Simulation summary

r2SCAN+rVV10 gives PdSe2 on PtSe2 an interface dipole of -0.047 eV.
r2SCAN with spin–orbit coupling gives YFe₂SiP in I4mm, tetragonal a Fe orbital moment for magnetization along [1 1̄ 0] of 0.060 μ_B and a Fe orbital moment for magnetization along [110] of 0.057 μ_B.
r²SCAN gives Y₁₁Co₄Al₉ in Cmmm, orthorhombic a mean spins by Hirshfeld partitioning (Co) of 0.98 μB.
r2SCAN with HSE06 band edges gives a Pr substitutional on Ca (Pr_Ca) in Ca₄LaO(BO₃)₃ (lanthanum calcium oxyborate) in Cm, monoclinic (Wyckoff position 4b at (0.13, 0.32, 0.34), most favourable chemical potential limit for the defect) (remark: further charges may be stable) a formation energy with the Fermi level at midgap of -0.64 eV.
r2SCAN with HSE06's shift gives Ge₁₀Te₆₃Se₂₇ glass (at.%) (remark: a learned potential made the glass; this method failed a lab check: Tauc gap, between like materials) a calculated E_g (Tauc) of 0.771 eV.
r2SCAN+rVV10 shifted to the HSE06 gap gives C₂₀H₁₈Br₄Cl₂I₂N₂O₂ in P1̄, triclinic an optical constant n at 589 nm of 1.41.
HSE gives a Ba vacancy (V_Ba) in BaMg(CO₃)₂ (barium magnesium carbonate) in R3̄, rhombohedral (remark: further charges may be stable) a (-1/0) thermodynamic transition level above the valence band edge of 0.49 eV and a (-1/0) thermodynamic transition level below the conduction band edge of 5.76 eV.
r2SCAN+U gives AgFe(SeO₄)₂ in C2/m, monoclinic (temperature: 300 K) a four-phonon scattering as a percentage of all scattering of heat-carrying phonons of 17 and a coherences' conductivity κ_C as a percentage of total lattice thermal conductivity of 25.
r2SCAN with spin–orbit coupling predicts that Mn₃Ni₄Sn in R3̄m, rhombohedral has an anisotropy constant K of -1.13 MJ/m³ and a magnetocrystalline anisotropy energy of -0.11 meV per magnetic atom.
r²SCAN predicts that In₇Sb₂₇Se₆₆ glass (at.%) has a total dielectric constant (electronic + ionic) of 21.663.
r²SCAN gives Nb2Ir2In in P4/mbm an absolute value of the nuclear quadrupole coupling constant of iridium of 204 MHz and a highest NQR transition frequency for Ir of 111 MHz.
r²SCAN gives ZnGe(PO₄)₂ in C2/m, monoclinic (temperature: 300 K) a Λ_median of heat-carrying phonons of 4.6 nm and a median τ_ph (heat carriers) of 1.5 ps.
r2SCAN with HSE06 band edges predicts that an Al substitutional on Hf (Al_Hf) in Li₂HfF₆ (lithium hexafluorohafnate) in P3̄1m, trigonal (at the allowed chemical potentials that minimize its formation energy) (remark: further charges may be stable) has a defect formation energy at the valence band maximum (q = 0) of 0.63 eV and a defect formation energy at the valence band maximum (q = -1) of 4.24 eV.
r²SCAN predicts that BaAg₂Au in R3̄m, rhombohedral has a principal component of the electric field gradient at the gold site of 26.6 ×10²¹ V/m², an asymmetry parameter η of the Au EFG tensor of 0.00, an absolute value of the nuclear quadrupole coupling constant of gold of 351 MHz and a highest NQR transition frequency for Au of 176 MHz.
r2SCAN with spin–orbit coupling gives AlSiP in R3m, rhombohedral a ratio of electrical conductivity to relaxation time at 600 K without doping of 2.3e-05 ×10¹⁸ per Ω m s.
r²SCAN predicts that Sr₄IrZn in C2/c, monoclinic has a principal component of the electric field gradient at the iridium site of -17.9 ×10²¹ V/m², an asymmetry parameter η of the Ir EFG tensor of 0.02, an absolute value of the nuclear quadrupole coupling constant of iridium of 354 MHz and a highest NQR transition frequency for Ir of 177 MHz.
r2SCAN with HSE06 band edges predicts that an In vacancy (V_In) in Sr₂InTaO₆ in I4/m, tetragonal (remark: The perfect crystal gains by a distortion that a defect or a carrier set off in another calculation, so it is probably unstable at 0 K, and these numbers are for the undistorted form) has a N_unpaired (q = +3) of 0.00, a N_unpaired (q = +2) of 1, a N_unpaired (q = +1) of 0.00 and a N_unpaired (q = -3) of 0.00.
r²SCAN gives Hf₆PtSn₂ in P6̄2m, hexagonal a principal component of the electric field gradient at the platinum site of 42.0 ×10²¹ V/m² and an asymmetry parameter η of the Pt EFG tensor of 0.00.
r2SCAN+rVV10 predicts that Tl₂MgPaSe₄ in P2/m, monoclinic has a principal component of the electric field gradient at the magnesium site of 0.36 ×10²¹ V/m², an asymmetry parameter η of the Mg EFG tensor of 0.84, an absolute value of the nuclear quadrupole coupling constant of magnesium of 1.72 MHz and a highest NQR transition frequency for Mg of 0.468 MHz.
r²SCAN gives Sr3Ag3Au2 in Cmcm a principal component of the electric field gradient at the gold site of 15.8 ×10²¹ V/m², an asymmetry parameter η of the Au EFG tensor of 0.14, an absolute value of the nuclear quadrupole coupling constant of gold of 209 MHz and a highest NQR transition frequency for Au of 105 MHz.
r²SCAN gives Ba₃Ru₂IrO₉ in R3̄m, rhombohedral a principal component of the electric field gradient at the iridium site of 20.4 ×10²¹ V/m² and an asymmetry parameter η of the Ir EFG tensor of 0.00.
r2SCAN+rVV10 gives Ca₂PbHgCl₈ in P2/m, monoclinic a principal component of the electric field gradient at the mercury site of 5.94 ×10²¹ V/m², an asymmetry parameter η of the Hg EFG tensor of 0.37, an absolute value of the nuclear quadrupole coupling constant of mercury of 55.6 MHz and a highest NQR transition frequency for Hg of 28.4 MHz.
r2SCAN+rVV10 predicts that RbHg₂BSe₄ in I222, orthorhombic has a principal component of the electric field gradient at the mercury site of -56.9 ×10²¹ V/m² and an asymmetry parameter η of the Hg EFG tensor of 0.07.
r2SCAN with spin–orbit coupling gives Y2CoP in Amm2 an anisotropy constant K of 0.049 MJ/m³ and a magnetocrystalline anisotropy energy of 0.025 meV per magnetic atom.